A substitutional Pt impurity (Pt_Ge) in germanium (Ge) (neutral) was studied in r2SCAN (remark: rough, as its electronic state depends on the k-points), where its Pt off-site displacement Δr equals 0.13 Å.
Pt substituting for Zn (Pt_Zn) in indium gallium zinc oxide (ZnInGaO4) (No. 160) (ordered model, charge +2, 2 unpaired electrons) was studied in r2SCAN, where its Pt off-site displacement Δr equals 0.17 Å.